Calculated properties

When Au7Ca3Pd2 (C2/m, no. 12) is calculated with DFT (PBEsol) (remark: doubtful: it relaxed to a cell whose proportions differ from the given one's by over 8%; without LO-TO splitting), the highest optical phonon frequency at Γ is 215 cm⁻¹.
When the (010) surface of TlHfS2F (P21/m) (3.6 Å film) is calculated with r²SCAN+SOC, the E_vac − E_CBM is 3.94 eV.
When the (11-20) surface of TiNbCAs (P-3m1) (4.9 Å film) is calculated with DFT (r2SCAN), the near-Fermi-level density of states (DOS, window half-width ≈ 0.2 eV) is 0.506 states/eV per atom.
We ran rVV10 on a nanosheet of NiTe (R3m, no. 160) (1L) (remark: doubtful) and found that its work function Φ is 4.73 eV.